First-principles data

diffusion of the interstitial O along the (114)[1-10] symmetric tilt grain boundary in C11b WSi2 | RPBE (remark: not checked against measurements) | segregation energy referenced to the identical defect in bulk WSi2 (negative values favor segregation) -2.48 eV